Simulation summary

At the DD-PBE0 on HSE06 geometries level, the point defect C_O in HfZrO4 (hafnium zirconate) (#7) (polar orthorhombic phase, Hf and Zr in alternate (001) planes, charge +3, spin 1/2, on the O site with 2 Hf and 2 Zr at a mean 2.19 Å, about C1 symmetry, nucleus: Hf with 7 O at 2.03 to 2.25 Å, 3.2 Å from the atom with the most spin) (remark: the isotropic part lacks core polarization) shows a ¹⁷⁷Hf Fermi contact hyperfine interaction of 31.3 MHz and a dipolar ¹⁷⁷Hf hyperfine coupling constant T (A∥ = a_iso + 2T) of 1.95 MHz.
At the DFT-HSE06 level, a V_O-V_Hf pair in HfSiO4 (hafnium(IV) silicate) (#141) (charge -3, spin 1/2, about Cs symmetry, nucleus: Hf with 7 O at 1.97 to 2.28 Å, 3.11 Å from the atom with the most spin) (remark: the isotropic part lacks core polarization) shows a ¹⁷⁷Hf Fermi contact hyperfine interaction of 3.72 MHz and a dipolar ¹⁷⁷Hf hyperfine coupling constant T (A∥ = a_iso + 2T) of 2.41 MHz.
According to PBEsol on HSE06 geometries, the point defect H_i in monoclinic hafnium(IV) oxide (charge 0, spin 1/2, about C1 symmetry, nucleus: Hf with 7 O at 2.05 to 2.26 Å and 1 H at 2.13 Å, 2.13 Å from the atom with the most spin) (remark: this charge is never the stable one; the isotropic part lacks core polarization) has a ¹⁷⁷Hf Fermi contact hyperfine interaction of 21.0 MHz and a dipolar ¹⁷⁷Hf hyperfine coupling constant T (A∥ = a_iso + 2T) of 7.84 MHz.